First-principles data

DFT-PBE predicts that FeCaSi (P4/nmm) has a density of 3.66 g/cm³, an energy above competing phases of 9 meV/atom, a cohesive energy of 4.21 eV/atom and a states at Fermi level of 0.50 per eV per atom.